DFT results

According to r2SCAN with semicore states, a Ga atom (bonded to 4 O at 1.81 to 2.02 Å) in amorphous Ga-Zn oxide (Ga:Zn = 5:1) (defect-free, quenched sample 8) (remark: such values missed their lab check; a learned potential made the glass) has a C_Q (e²qQ/h) of ⁷¹Ga of 42.4 MHz.

According to HSE06 on r2SCAN geometries, a Ga atom (bonded to 6 O; 2.54 Å from the defect) at interstitial H (charge +1; as a hydroxyl; nearest metals Ga at 2.5 Å, Ga at 2.5 Å, Ga at 2.6 Å, Ga at 2.8 Å and Ga at 2.8 Å) in amorphous Ga2O3 (a-Ga2O3) (remark: such values missed their lab check; a learned potential made the glass) has a C_Q (e²qQ/h) of ⁷¹Ga of -10.4 MHz.

According to LAK on r2SCAN geometries, a Ga atom (bonded to 4 O; 3.66 Å from the defect) at an O vacancy holding two H (charge +2; as one H on metal and a hydroxyl; the missing O was bonded to 3 Ga; nearest metals Ga at 1.8 Å, Ga at 2.1 Å, Ga at 2.1 Å, Ga at 3.1 Å and Ga at 3.6 Å) in amorphous In-Ga mixed oxide with a molar In-to-Ga ratio of 1:5 (remark: such values missed their lab check; a learned potential made the glass) has a C_Q (e²qQ/h) of ⁷¹Ga of 20.3 MHz.

At the HSE06 on r2SCAN geometries level, a Ga atom (bonded to 4 O; 3.83 Å from the defect) at an O vacancy holding two H (charge 0; as two H on metals; the missing O was bonded to 3 Ga and 1 Zn; nearest metals Ga at 1.7 Å, Ga at 2.0 Å, Ga at 2.4 Å, Zn at 2.7 Å and Ga at 3.5 Å) in amorphous multicomponent oxide with In, Ga and Zn cations in a mole ratio of 1:4:1 (remark: such values missed their lab check; a learned potential made the glass) shows a C_Q (e²qQ/h) of ⁷¹Ga of 14.6 MHz.

At the LAK on r2SCAN geometries level, a Ga atom (bonded to 4 O; 2.38 Å from the defect) at interstitial H (charge -1; as a hydroxyl; nearest metals Ga at 2.4 Å, Ga at 2.5 Å, Ga at 2.8 Å, In at 2.9 Å and In at 3.2 Å) in amorphous In-Ga mixed oxide with a molar In-to-Ga ratio of 1:2 (remark: such values missed their lab check; a learned potential made the glass; metals trap two of the electrons, and in HSE06 such forms are almost never as stable as charge +1; includes a lasting rearrangement of the glass) shows a C_Q (e²qQ/h) of ⁷¹Ga of 14.0 MHz.

According to LAK on r2SCAN geometries, a Ga atom (bonded to 5 O; to 4 O without the defect; 2.55 Å from the defect) at interstitial H (charge +1; as a hydroxyl; nearest metals Zn at 2.4 Å, Zn at 2.5 Å, Ga at 2.6 Å, Zn at 2.7 Å and Ga at 3.0 Å) in amorphous Ga-Zn mixed oxide with a molar Ga-to-Zn ratio of 2:1 (remark: such values missed their lab check; a learned potential made the glass; includes a lasting rearrangement of the glass) has a C_Q (e²qQ/h) of ⁷¹Ga of -16.0 MHz.

At the LAK on r2SCAN geometries level, a Ga atom (bonded to 4 O; 3.24 Å from the defect) at an O vacancy with one H 2.1 Å away (charge -1; as H on metal; the missing O was bonded to 1 In, 1 Ga and 1 Zn; the metals nearest to the vacant site are Zn at 1.5 Å, Ga at 1.6 Å, In at 2.4 Å, Ga at 3.1 Å and Zn at 3.3 Å) in amorphous In-Ga-Zn oxide (In:Ga:Zn = 1:3:2) (remark: such values missed their lab check; a learned potential made the glass; the structure isn't a minimum in HSE06; metals trap two of the electrons, and in HSE06 such forms are almost never as stable as charge +1) shows a C_Q (e²qQ/h) of ⁷¹Ga of -19.8 MHz.

According to r2SCAN, a Ga atom (bonded to 4 O; 3.22 Å from the defect) at interstitial H (charge +1; as a hydroxyl; nearest metals Ga at 2.5 Å, In at 2.6 Å, In at 2.8 Å, In at 2.8 Å and In at 3.1 Å) in amorphous multicomponent oxide with In, Ga and Zn cations in a mole ratio of 2:3:1 (remark: such values missed their lab check; a learned potential made the glass) has a C_Q (e²qQ/h) of ⁷¹Ga of 14.9 MHz and a quadrupolar asymmetry parameter η_Q of 0.76.

At the LAK on r2SCAN geometries level, a Ga atom (bonded to 4 O; 3.61 Å from the defect) at an O vacancy holding one H (charge +1; as H on metal; the missing O was bonded to 2 Ga and 1 Zn; nearest metals Ga at 1.8 Å, Ga at 2.7 Å, Zn at 3.0 Å, Zn at 3.5 Å and Ga at 3.6 Å) in amorphous Ga-Zn mixed oxide with a molar Ga-to-Zn ratio of 1:1 (remark: such values missed their lab check; a learned potential made the glass) shows a C_Q (e²qQ/h) of ⁷¹Ga of 19.9 MHz.